DFT results

We ran PBEsol on HSE06 geometries on Ga on the Mg site in MgO (charge 0, spin 1/2, about Oh symmetry, nucleus: Mg with 6 O at 2.10 Å, 5.95 Å from the atom with the most spin, mean of 12 alike) (remark: this charge is never the stable one; the isotropic part lacks core polarization) and found that its isotropic ²⁵Mg hyperfine coupling a is -2.00 MHz and its axial ²⁵Mg hyperfine coupling b (A∥ = a + 2b) is -0.02 MHz. We ran LC-ωPBE-D3(BJ)/SMD//B3LYP-D4 on the aqueous cleavage of the Si-O bond of Si-OH at a corner of the cube Si8O12, whose other corners bear H (a cluster model of SiO2) by water (helped by H3PO4) (with 3 extra explicit water molecules and 1 M etchant, via an associative route) (remark: this method missed its lab check) and found that its Gibbs energy of the reactant complex relative to the separated reactants (25 °C) is 8.7 kJ/mol, its Gibbs energy of the first transition state relative to the separated reactants (Si-O forms and 2 H transfers, 25 °C) is 78.7 kJ/mol, its Gibbs energy of the second transition state relative to the separated reactants (Si-O breaks, 25 °C) is 68.6 kJ/mol and its Gibbs energy of the product complex relative to the separated reactants (25 °C) is 12.4 kJ/mol. When the reaction Zr* + 4 F* + 2 Ga(NMe2)3(g) → Zr vacancy + ZrF2(NMe2)2(g) + 2 GaF(NMe2)2(g) at a top Zr atom (originally bonded to 6 F) on amorphous ZrF4 (1.39 nm² cell) is calculated with ωB97M-V//r2SCAN+rVV10 (remark: r2SCAN+rVV10 missed its lab check on which materials etch; one site of one small amorphous model), the overall reaction energy per atom removed is 3.92 eV. When H2* → 2 H* on O-precovered Ir(211) (9.1 O/nm²) (periodic surface cell of 1.09 square nanometres) is calculated with harmonic transition-state theory on r2SCAN+rVV10//rev-vdW-DF2 (remark: the same calculation in rev-vdW-DF2 missed its lab check on clean surfaces' barriers; the layer has a lower arrangement that the search missed; the search may have missed a lower arrangement of the layer; the saddle is mainly another motion than the bond's breaking), the log10 of the reaction probability per collision from the gas (300 °C, if the layer doesn't block it) is -0.1. When a Zn atom (bonded to 4 O at 1.92 to 2.12 Å) in a-Ga-Zn-O (cation ratio Ga:Zn = 1:1) (pristine structure from quench run 7) is calculated with r2SCAN (remark: such values missed their lab check; a learned potential made the glass), the quadrupole coupling C_Q of ⁶⁷Zn is -20.5 MHz and the field-gradient asymmetry η is 0.68. When a complex of a Zn-on-Ga antisite defect and W on the In site in monoclinic InGaZnO4 (space group P2/m, No. 10) (Ga and Zn ordered in rows, charge 0, spin 1, on the In site with 6 O at a mean 2.19 Å, about Cs symmetry, nucleus: O with 1 W at 2.03 Å, 1 Zn at 2.05 Å and 2 In at 2.19 to 2.24 Å, 2.03 Å from the atom with the most spin, mean of 2 alike) is calculated with PBEsol on HSE06 geometries (remark: sensitive to the k-mesh), the isotropic ¹⁷O hyperfine coupling a is -5.45 MHz, the axial ¹⁷O hyperfine coupling b (A∥ = a + 2b) is -2.23 MHz, the quadrupole coupling eQVzz/h of ¹⁷O is 0.44 MHz and the net spin on the atom (in its Voronoi cell) is 0.049 electrons. When the intermediate in the aqueous cleavage of the Si-O bond of Si(OSiH3)2F-OSiH3 (a cluster model of SiO2) by water (helped by acetic acid) (3 further explicit waters, etchant at 1 mol/L, associative path; at this point: adduct) is calculated with ωB97M-V/SMD//B3LYP-D4, the Si-O Wiberg bond order (bond to the leaving group) is 0.68, the intrinsic atomic orbital charge on the central Si is 1.91 e and the intrinsic atomic orbital charge on the leaving O is -1.00 e. We ran HSE06 on N_O near the a-HfO2/a-InGaZn4O7 interface (at a depth of 4.0 Å in amorphous InGaZn4O7 from interface 2, with 1 Ga and 2 Zn nearest neighbors) (remark: one site in one model) and found that its net spin moment (charge state +5) is 0.00 μB, its length of the N atom's shortest bond, to O (charge state +5) is 1.198 Å and its intrinsic atomic orbital (IAO) charge of the N atom (charge state +5) is 0.37 e. We ran optB88-vdW//rev-vdW-DF2 on the reaction Ti(N(CH3)2)2Cl2* + H* → Ti(N(CH3)2)2Cl* + HCl* on Al-terminated γ-TiAl(110) precovered with 6.6 H per nm² (periodic surface cell of 1.37 square nanometres) (remark: the same calculation in rev-vdW-DF2 missed its lab check on clean surfaces' barriers; the layer has a lower arrangement that the search missed; the layer rearranges into a lower form than its reference; only an estimate, as no saddle converged) and found that its energy of the transition state less that on the clean surface, both relative to the gas is -0.42 eV. When the reaction Ti-O + NH3 → Ti-NH2 + H-O of one molecule with one Ti-O bond in vitreous TiSi2O6 (one typical bond, r = 1.93 Å, θ(Ti–O–Ti) = 92°/128° to it, nearest neighbors of attacked Ti: 5 O, of leaving O: 3 Ti) is calculated with transition-state theory on r2SCAN+rVV10 (remark: not checked against measurements; a learned potential made the glass; other bonds change too; the search is unsure in glasses with a metal; includes the molecule's move from another atom, where it may react more easily; no tunnelling or back reaction), the log10 of the rate constant in s⁻¹ (once the molecule is beside the bond, 400 °C) is -3.2 and the log10 of the rate constant in s⁻¹ (once the molecule is beside the bond, 900 °C) is 3.6. We ran r2SCAN ΔSCF on an O atom (neighbours In at 2.06 Å (which has 5 O), In at 2.10 Å (5 O), In at 2.17 Å (5 O); 2.54 Å from the defect) at an O vacancy (charge 0; the missing O was bonded to 3 In and 1 Ga; nearest metals Ga at 1.5 Å, In at 2.2 Å, In at 2.2 Å, In at 2.8 Å and In at 3.6 Å) in a-InGaZnO (In:Ga:Zn = 10:1:1) (remark: not checked against measurements; a learned potential made the glass; the structure isn't a minimum in HSE06; includes a lasting rearrangement of the glass) and found that its core-level O 1s binding-energy shift (relative to its element's mean in the defect-free film) is -0.07 eV. When a free-standing (100) film of 6 cation layers cut from antipolar orthorhombic (Pbca) Hf0.5Zr0.5O2 (indexed on a 10.0 × 5.2 × 5.1 Å cell, Hf and Zr in alternate planes, with 2 NH3 taken up on each face per 27 Å² cell) is calculated with r2SCAN+rVV10 (remark: not checked against measurements), the change from the bulk in the spacing between cation layers 1 and 2 (counted from the surface, mean of both faces) is -1.4 %, the change from the bulk in the spacing between cation layers 2 and 3 (counted from the surface, mean of both faces) is 0.1 % and the change from the bulk in the spacing between cation layers 3 and 4 (counted from the surface, mean of both faces) is -0.1 %. When the reaction Si-O + NH3 → Si-NH2 + H-O of one molecule with one Si-O bond in low-density SiO2 glass (one bond selected for low ETS, r = 1.63 Å, CN(attacked Si) = 4 O, CN(leaving O) = 2 Si, θ(Si–O–Si) = 125°) is calculated with PBE0-D3(BJ) on r2SCAN+rVV10 geometries (remark: the glass is a bond-switching model), the computed gap of the cell at Γ (before the molecule comes) is 8.24 eV, the computed gap of the cell at Γ (with the molecule beside it, before it reacts) is 7.56 eV, the computed gap of the cell at Γ (at the transition state) is 7.26 eV and the computed gap of the cell at Γ (in the product) is 7.41 eV. We ran HISS + one-dimensional multiphonon theory with HSE06 coupling on a complex of a Ga vacancy and Be on the Ga site in GaN (total magnetic moment 3 μB for q = -1 and 2 μB for q = -2, metastable configuration at q = -2) (remark: the spin is unsure; from an extrapolated curve; such values missed their lab check badly, and real capture can be far faster) and found that its direct multiphonon capture cross-section at 300 K (electron capture at charge -1) is 1e-24 cm². We ran PBEsol ΔSCF on r2SCAN geometries on a complex of Hf on the Zr site and Cl on the O site in monoclinic ZrO2 (charge +1, on the O site with 3 Zr at 2.05 to 2.16 Å, atom: O with 1 Hf at 2.03 Å and 3 Zr at 2.16 to 2.29 Å, 2.0 Å from the defect) (remark: such values missed their lab check) and found that its core-level O 1s binding-energy shift (relative to the same site in the perfect crystal) is 0.59 eV and its core-level O 1s binding-energy shift (relative to the mean over O's sites in the perfect crystal) is 0.81 eV. We ran r2SCAN on AlAs (F-43m) with Sn on 1.56% of the Al sites (3.4×10²⁰ cm⁻³) (periodic array of neutral dopants, at the undoped r2SCAN lattice, no spin-orbit coupling) (remark: not checked against measurements; its carriers are neither clearly free nor bound) and found that its shift of the valence band edge on doping (aligned at the host's cores) is -0.017 eV, its spectral weight kept by the valence band edge is 99 %, its share of the valence band edge on Sn is 0.4 %, its shift of the conduction band edge on doping (aligned at the host's cores) is -0.027 eV, its spectral weight kept by the conduction band edge is 99 % and its share of the conduction band edge on Sn is 3.1 %.